| crystal | symmetry | system | functional | remark | highest optical phonon frequency at Γ [1/cm] |
|---|---|---|---|---|---|
| KMgAgTe₂ | I4̄m2, No. 119 | - | PET-OMAD-S+D3(BJ) (machine-learned potential) | without LO-TO splitting | 268 |
| CuHg₂InSe₄ | I4̄, No. 82 | - | DFT-PBEsol | without LO-TO splitting | 209 |
| BaZrN₂ | P4/nmm, No. 129 | - | DFT-PBEsol | without LO-TO splitting | 703 |
| FeNi₂Te₄ | C2/m, No. 12 | at 2.5 GPa | DFT-r2SCAN | without LO-TO splitting | 220 |
| Mg₂HfO₄ | C2/m, No. 12 | - | DFT-r2SCAN | without LO-TO splitting | 744 |
| CuAl2-type Ta₂Ni | - | +3% biaxial strain in the (001) plane, other dimensions held | DFT-HSE06 | without LO-TO splitting | 337 |
| LaPdZnGe₂ | I4̄m2, No. 119 | +2% biaxial strain in the (110) plane | DFT-HSE06 | without LO-TO splitting | 216 |
| TiCo₄Pt | F4̄3m, No. 216 | - | DFT-r2SCAN | doubtful; without LO-TO splitting | 348 |
| BaIn₂Ga₂ | I4/mmm, No. 139 | at 4 GPa | HSEsol+SOC | without LO-TO splitting | 248 |
| Al₂S₃ | C2/m, No. 12 | - | r2SCAN+D3(BJ) | without LO-TO splitting | 549 |
| YAgO₂ | P6₃/mmc, No. 194 | at 12 GPa | DFT-r2SCAN | without LO-TO splitting | 724 |
| Ni₂AgGa₂ | P3̄m1, No. 164 | on the lattice of Pt2AgGa2 | DFT-PBEsol | without LO-TO splitting | 171 |